Simulation summary

Formula  System  Functional  Remark  Thermodynamic threshold energy at 0 K [eV]
dissociative electron ionisation of an isolated ZnHF molecule giving neutral ZnF, H⁺ and 2 outgoing electrons  -  ωB97M-V//ωB97X-D3(BJ)  not checked against measurements  16.94
gas-phase dissociative electron attachment e⁻ + In(dmae) → In + dmae⁻  dmae: 2-dimethylaminoethoxo  CCSD(T)//ωB97X-D3(BJ)  not checked against measurements  2.11
gas-phase electron-impact dissociative ionization e + Pb(OH)₃ → Pb(OH)₂⁺ + OH + 2e  -  CCSD(T)//ωB97X-D3(BJ)  not checked against measurements  10.48
non-resonant production of the fragment ion pair Al⁻ + PH₃⁺ by electron impact on gaseous Al(PH₃)  -  ωB97M-V//ωB97X-D3(BJ)  not checked against measurements  9.76
dissociative electron attachment to gas-phase MoCl₃I yielding I⁻ and MoCl₃  -  ωB97M-V//ωB97X-D3(BJ)  not checked against measurements  -1.01
the gas-phase dissociative ionization e⁻ + As(SiH3)2 → As(SiH3)⁺ (rearranged) + SiH3 + 2 e⁻  -  CCSD(T)//ωB97X-D3(BJ)  not checked against measurements  10.96
gas-phase dissociative electron attachment e⁻ + BH(NMe2) → BH + NMe2⁻  -  PBE0-D3(BJ)//ωB97X-D3(BJ)  not checked against measurements  4.50
gas-phase dissociative ionization e⁻ + SnH2(NMe2)2 → SnH(NMe2)2 + H⁺ + 2 e⁻  -  PBE0-D3(BJ)//ωB97X-D3(BJ)  not checked against measurements  16.43
gas-phase ion-pair formation e⁻ + Rh(OMe)3 → Rh(OMe)2⁻ (rearranged) + OCH3⁺ (rearranged) + e⁻  -  ωB97M-V//ωB97X-D3(BJ)  not checked against measurements; unsure, as CCSD(T) disagrees  7.42
gas-phase dissociative ionization e⁻ + Si(O)Me → SiO⁺ + CH3 + 2 e⁻  -  CCSD(T)//ωB97X-D3(BJ)  not checked against measurements  12.43
the gas-phase dissociative ionization e⁻ + AlMe2(NH3) → AlMe2 + NH3⁺ + 2 e⁻  -  B2GP-PLYP-D3(BJ)//ωB97X-D3(BJ)  not checked against measurements  10.87
dissociative attachment of a free electron to an isolated NH molecule producing N and H⁻  -  ωB97M-V//ωB97X-D3(BJ)  not checked against measurements  2.69
the gas-phase dissociative electron attachment e⁻ + nPrCOOH → CH2C(O)OH + C2H5⁻  parent molecule: butyric acid  PBE0-D3(BJ)//ωB97X-D3(BJ)  not checked against measurements  3.87
the gas-phase ion-pair formation e⁻ + MoCl4(OMe) → MoCl3(OMe)⁺ + Cl⁻ + e⁻  -  r2SCAN-D4//ωB97X-D3(BJ)  not checked against measurements  6.87
gas-phase ion-pair dissociation e⁻ + AsO₂H → As(O)H⁺ (rearranged) + O⁻ + e⁻  -  ωB97M-V//ωB97X-D3(BJ)  not checked against measurements; unsure, as CCSD(T) disagrees  10.02
the gas-phase ion-pair formation e⁻ + HfCpMe2 → HfCpMe⁺ + CH3⁻ + e⁻  -  PBE0-D3(BJ)//ωB97X-D3(BJ)  not checked against measurements  9.10
gas-phase dissociative electron attachment e⁻ + GeH3(iPr) → GeH3 + iPr⁻  -  r2SCAN-D4//ωB97X-D3(BJ)  not checked against measurements  3.14
electron-impact ion-pair formation from gas-phase CoOCl giving CoCl⁺ and O⁻  -  PBE0-D3(BJ)//ωB97X-D3(BJ)  not checked against measurements  11.37
EI fragmentation AlH₂(AsH₃) + e⁻ → [AsH₃]⁺ + AlH₂ + 2e⁻ (gas phase)  -  ωB97M-V//ωB97X-D3(BJ)  not checked against measurements  10.09
polar dissociation of an isolated RuCl₂(CO)₂ molecule to RuCl₂(CO)⁻ and CO⁺ by electron impact  -  PBE0-D3(BJ)//ωB97X-D3(BJ)  not checked against measurements  12.60
the gas-phase ion-pair formation e⁻ + BCl(OEt) → B(OEt)⁺ + Cl⁻ + e⁻  -  r2SCAN-D4//ωB97X-D3(BJ)  not checked against measurements  8.42
e + ZrCl₃(NC₄H₈) → Cl + ZrCl₂(NC₄H₈)+ + 2e (dissociative ionization, gas phase)  ligand: pyrrolidino  ωB97M-V//ωB97X-D3(BJ)  not checked against measurements  11.71
the gas-phase dissociative electron attachment e⁻ + SiH(SiH3)2 → Si(SiH3)2⁻ + H  -  PBE0-D3(BJ)//ωB97X-D3(BJ)  not checked against measurements  0.96
gas-phase dissociative electron attachment e⁻ + Hnacnac → CH3NHCCHC(CH3)NCH3 + CH3⁻  parent molecule: N,N'-dimethyl-2,4-pentanediimine (enamine)  PBE0-D3(BJ)//ωB97X-D3(BJ)  not checked against measurements  4.30
the gas-phase dissociative ionization e⁻ + HSCH2CH2SH → CH2CH2SH⁺ (rearranged) + SH + 2 e⁻  parent molecule: 1,2-ethanedithiol  r2SCAN-D4//ωB97X-D3(BJ)  not checked against measurements  9.69
gas-phase ion-pair formation e⁻ + THF → C4H7O⁺ (SMILES [CH]1CCCO1) + H⁻ + e⁻  parent molecule: tetrahydrofuran  r2SCAN-D4//ωB97X-D3(BJ)  not checked against measurements  9.34
dissociative attachment of a free electron to an isolated LiH molecule producing Li and H⁻  -  r2SCAN-D4//ωB97X-D3(BJ)  not checked against measurements  1.60
gas-phase dissociative ionization e⁻ + SiMe2(NiPr2) → SiMe(NiPr2) + CH3⁺ + 2 e⁻  -  B2GP-PLYP-D3(BJ)//ωB97X-D3(BJ)  not checked against measurements  11.79
ReBr⁻ + Br dissociation channel of electron attachment to an isolated ReBr₂ molecule  -  r2SCAN-D4//ωB97X-D3(BJ)  not checked against measurements  2.55
gas-phase dissociative ionization e⁻ + Ir(acac)(cod) → Ir(acac)⁺ + cod + 2 e⁻  acac: acetylacetonato, cod: 1,5-cyclooctadiene  PBE0-D3(BJ)//ωB97X-D3(BJ)  not checked against measurements  11.99
gas-phase dissociative ionization e⁻ + InH3(NMe3) → InH2(NMe3)⁺ + H + 2 e⁻  -  CCSD(T)//ωB97X-D3(BJ)  not checked against measurements  8.61
e + SiHBr₃ → Br + SiHBr₂+ + 2e (dissociative ionization, gas phase)  -  B2GP-PLYP-D3(BJ)//ωB97X-D3(BJ)  not checked against measurements  11.42